First-principles data

Crystal  Space group  Case  Functional  Remark  Result
PtHfGe  Pnma  neutral H interstitial, simulation box of 24 atoms  HSE06 hybrid DFT  -  theoretical energy of the lowest unoccupied state relative to the highest occupied state 0.000 eV
silver(I) selenide (Ag2Se)  Pnma  (010) surface plane, thickness t = 7.2 Å  HSE06 hybrid DFT  -  valence band maximum below the vacuum level 5.27 eV
InGa2Al2P3Sb2  C2  -  MS2  doubtful: it includes the strain energy of another functional's geometry  mixing enthalpy with respect to Imm2 In3Al2P3Sb2 and Imm2 Ga3Al2P3Sb2 3.184 meV/atom
Y2IrIn  P4/mmm  (110) surface, 7.3 Å film  r2SCAN meta-GGA  -  average DOS within approximately ±0.2 eV of the Fermi level 0.772 states/eV per atom
ScTiNi4Al2  Amm2  -  DFT (PBEsol)  -  V/N 13.5 Å^3/atom
PtNi5  P-3m1  -  r2SCAN meta-GGA  -  cell length a 2.574 Å; c-axis length 12.21 Å; ρ_calc 11.58 g/cm³; mean nearest-neighbour distance 2.469 Å; minimum distance between any two atoms 2.445 Å
cesium aluminum chloride (CsAlCl4)  Pnma  -  r2SCAN meta-GGA  -  theoretical energy band gap 6.24 eV
CuAuAg3  C2/c  -  EAM (force field)  -  modulus of rigidity (Hill average) 37.11 GPa; isotropic Young's modulus in the Voigt–Reuss–Hill (VRH) scheme 101.3 GPa; maximum zone-centre phonon frequency ω_max of the modelled cell 188.8 cm-1; VRH Poisson's ratio 0.364; aggregate compressional wave velocity VP 3.791 km/s; vt (polycrystal) 1.752 km/s
BaSiSe3  C2/m  Ga dopant on a Si site, 1/8 substitution  vdW-DF-cx  doubtful: it includes the strain energy of another functional's geometry  substitutional energy 0.66 eV
(100) ordered Cd0.5Hg0.5S surface  Pna21  thickness t = 3.6 Å  HSE06 hybrid DFT  -  theoretical energy band gap 2.29 eV
(010) Rb5H3Cl2 surface  C2/m  thickness t = 4.3 Å  HSE06 hybrid DFT  doubtful: the cells may differ in a second way, such as a distortion that only some of them made, so their differences needn't come from the stated change  specific surface energy 0.15 J/m2
CuPt6Hf  P4/mmm  Zn dopant on a Cu site, 1/4 substitution  HSE03  -  average DOS within approximately ±0.4 eV of the Fermi level 0.623 states/eV per atom
thallium oxychloride (TlOCl)  Pmmn  -  HSE06+D3  -  cell length a 3.682 Å; b 4.162 Å; c-axis length 8.345 Å; ρ_calc 6.645 g/cm³; mean nearest-neighbour distance 2.326 Å; average interlayer spacing 8.345 Å
MnRb2I6  Fm-3m  -  r2SCAN meta-GGA  -  V/N 40.6 Å^3/atom
AlGaInN2P  C2  -  SevenNet-l3i5 (machine-learned potential)  -  aggregate compressional wave velocity VP 5.670 km/s; vt (polycrystal) 2.819 km/s; θD from the mean sound velocity 378.1 K
HfNb2Mo  F-43m  Sc substituting for Hf, 1 in 8  r2SCAN meta-GGA  -  average DOS within approximately ±0.4 eV of the Fermi level 1.361 states/eV per atom
YHBrI  P63mc  sheet, 3 monolayers  optB88-vdW  doubtful  valence band maximum below the vacuum level 5.79 eV
hexagonal Sb2Te  P-3m1  Ca dopant on a Sb site (site 1 of 3), 1/24 substitution  optB88-vdW  -  average DOS within approximately ±0.4 eV of the Fermi level 0.227 states/eV per atom
InRuZr  -  (010) film, ~12 Å thick ({001} of the parent tetragonal lattice), outermost In replaced by Ga  HSE06 hybrid DFT  -  E_vac − EF 3.18 eV
GaCr4Nb  F-43m  -  DFT (PBEsol)  -  average DOS within approximately ±0.4 eV of the Fermi level 0.637 states/eV per atom
GaCaLiN2  P21/c  -  PBEsol+D3  -  theoretical lowest direct bandgap 2.296 eV
ordered Sn0.4Si0.6  Cm  As dopant on a Sn site (site 1 of 4), 1/12 substitution  r2SCAN+SOC  doubtful: it includes the strain energy of another functional's geometry  substitutional energy 0.49 eV
Bi6AuPd3Sb2  R-3  -  DFT (PBEsol)  -  V/N 25.1 Å^3/atom
InGaAlSb3  Amm2  Ge substituting for Al, 1 in 4  r2SCAN meta-GGA  -  cell length a 17.03 Å; b 5.840 Å; c-axis length 6.111 Å; average nearest-neighbor distance at the 8-coordinate dopant site 3.139 Å; ΔV/V (per-atom volumes) 0.548 %